Computed values

1. HgCN2 in P21/c: r²SCAN+rVV10 minimum first-shell distance around C 1.187 Å, longest center-to-vertex distance in the C coordination polyhedron 1.281 Å